We ran HSE on Ca₂AgCu₂ (C2/c, no. 15) and found that its density of states within about 0.2 eV of the Fermi energy is 0.346 states/eV per atom.
When the (100) surface of SrIrCoSi2 (I-4m2) (6.0 Å film) is calculated with GGA-PBEsol, the density of states within about 0.2 eV of the Fermi energy is 0.578 states/eV per atom.
When MnCo₅ (P4/mmm, no. 123) is calculated with r²SCAN, the density of states within about 0.2 eV of the Fermi energy is 0.747 states/eV per atom, the spin polarization around the Fermi energy is -54.12 % and the largest local magnetic moment (spin contribution) is 3.103 μ_B.
We ran r2SCAN+SOC on a Pd₂Cu₇(112̄0) slab (P3̄1m, no. 162) (4.5 Å slab) (remark: doubtful) and found that its density of states within about 0.2 eV of the Fermi energy is 0.275 states/eV per atom.
We ran BEEF-vdW on a Co₄ZnAl₅(110) slab (P4/mmm, no. 123) (8.0 Å slab) and found that its density of states within about 0.2 eV of the Fermi energy is 0.637 states/eV per atom.
We ran optB86b-vdW on a Pd₅Se(100) slab (C2/m, no. 12) (15.4 Å slab) and found that its density of states within about 0.2 eV of the Fermi energy is 0.973 states/eV per atom.
When a TiVC(110) slab (I4₁md, no. 109) (6.4 Å slab) is calculated with GGA-PBEsol, the density of states within about 0.2 eV of the Fermi energy is 0.885 states/eV per atom.
When the (11-20) surface of Nb4AgSnC2 (P-6m2) (4.8 Å film) is calculated with GGA-PBEsol, the density of states within about 0.2 eV of the Fermi energy is 0.748 states/eV per atom.
We ran MS-B86bl on LaCo₂Ga₅ (Immm, no. 71) and found that its density of states within about 0.2 eV of the Fermi energy is 0.517 states/eV per atom.
When a ScZr₈(101̄0) slab (P6/mmm, no. 191) (7.4 Å slab) is calculated with r²SCAN, the density of states within about 0.2 eV of the Fermi energy is 1.656 states/eV per atom.
We ran HSE on a BaZn₂AlGe(100) slab (I4mm, no. 107) (11.1 Å slab) and found that its density of states within about 0.2 eV of the Fermi energy is 0.268 states/eV per atom.
We ran HSE on YbAg₂Si₂ (I4/mmm, no. 139) and found that its density of states within about 0.2 eV of the Fermi energy is 0.246 states/eV per atom.